First-principles data

| Crystal | Symmetry | Theory | Result |
|---|---|---|---|
| Ca6Cu5PS7 | P63/mmc | r2SCAN meta-GGA | formation energy from the elements -1.58 eV per atom |
| Sr3NiZn2Sb4 | Pma2 | r2SCAN meta-GGA | magnetic moment 0.00 Bohr magnetons per atom |